Calculated properties

[DFT-HSE06] monoclinic hafnium dioxide, Al substituting for Hf adjacent to F substituting for O (AlHf–FO), charge +1, spin 1/2, on the O site with 3 Hf at a mean 2.08 Å, about C1 symmetry, nucleus: Hf with 7 O at 2.04 to 2.21 Å, 2.21 Å from the atom with the most spin (remark: a lower, rearranged state exists; the isotropic part lacks core polarization): ¹⁷⁷Hf HFC principal value Aii (lowest in magnitude) = -13.4 MHz, principal component of A(¹⁷⁷Hf) with the second-largest magnitude = -14.5 MHz, ¹⁷⁷Hf HFC principal value Aii (greatest in magnitude) = -15.3 MHz
[DFT-HSE06] ordered Hf0.5Zr0.5O2 in Pc, Cu substituting for Hf (CuHf), polar orthorhombic phase, Hf and Zr in alternate (001) planes, charge +1, spin 2, about C1 symmetry, nucleus: Hf with 7 O at 2.09 to 2.21 Å, 3.82 Å from the atom with the most spin (remark: hardly checked against measurements for such a metal; this charge is never the stable one; a lower, rearranged state exists; the isotropic part lacks core polarization): ¹⁷⁷Hf HFC principal value Aii (lowest in magnitude) = -4.93 MHz, principal component of A(¹⁷⁷Hf) with the second-largest magnitude = -5.17 MHz, ¹⁷⁷Hf HFC principal value Aii (greatest in magnitude) = -5.37 MHz